First-principles data

[DFT (r2SCAN)] orthorhombic La2Rh2Ga (Cmce): reflectivity for light of wavelength 450 nm = 52 %, reflectivity for light of wavelength 550 nm = 51 %, reflectivity for light of wavelength 633 nm = 53 %, reflectivity for light of wavelength 650 nm = 53 %
[DFT (r2SCAN)] M-ErTaO4 (remark: 4f levels left out): E_hull = 0.0 meV/atom, density = 9.54 g/cm^3, E_form (SOC) = -3.577 eV per atom
[r²SCAN+rVV10] orthorhombic Ca3Bi4 (Cmcm): reflectivity for light of wavelength 450 nm = 50 %, reflectivity for light of wavelength 550 nm = 53 %, reflectivity for light of wavelength 633 nm = 49 %, reflectivity for light of wavelength 650 nm = 49 %
[DFT (r2SCAN)] triclinic KMn(SeO4)2 (P-1): average Bader volume per K atom = 20.1 Å3, average Bader volume per Mn atom = 7.8 Å3, average Bader volume per Se atom = 8.5 Å3, average Bader volume per O atom = 16.0 Å3
[r²SCAN+rVV10] monoclinic Rb2UZr2Se6 (C2/m): minimum zirconium–selenium bond distance d_min = 2.73 Å, minimum uranium–selenium bond distance d_min = 2.88 Å, minimum rubidium–selenium bond distance d_min = 3.35 Å
[DFT (r2SCAN)] YAm5N6 (C2/m): principal component of the electric field gradient at the yttrium site = -0.18 ×10²¹ V/m², EFG asymmetry parameter η at the Y site = 0.47
[r²SCAN+U] monoclinic Li2NiO3 (C2/m): principal component of the electric field gradient at the nickel site = 0.25 ×10²¹ V/m², EFG asymmetry parameter η at the Ni site = 0.45, magnitude of CQ(Ni) = 0.970 MHz, maximum nickel nuclear quadrupole resonance (NQR) frequency = 0.501 MHz
[r²SCAN shifted to the HSE06 gap] trigonal LiCdScF6 (P-31c): E_onset (direct absorption, α = 1/μm) = 8.15 eV, calculated energy difference ΔE (absorption onset minus band gap) = 0.45 eV, E_onset (direct absorption, α = 10/μm) = 8.46 eV, direct absorption coefficient at 589 nm = 0.00 per μm, maximum theoretical PV efficiency for a 0.5-micrometer-thick absorber (direct absorption only) = 0.0 %